First-principles data

| Compound | Symmetry | Functional | Theoretical band gap [eV] |
|---|---|---|---|
| Rb2SrNpS4 | P2/m, #10 | r2SCAN+rVV10 | 0.94 |
| IrBr2Cl6 | C2/c, #15 | r2SCAN+rVV10 | 0.18 |
| LiTlPbI4 | P21/m, #11 | r2SCAN+rVV10 | 2.65 |
| CaRuF5 | P21/c, #14 | hybrid DFT (HSE06) | 2.84 |
| Cs2MgNp2S6 | C2/m, #12 | r2SCAN+rVV10 | 1.14 |
| CsHgAmSe3 | Cmcm | hybrid DFT (HSE06) | 1.02 |
| CuOsF6 | R-3 | DFT (r2SCAN) | 0.09 |
| Ba3Pt2 | R-3c, #167 | DFT (r2SCAN) | 0.00 |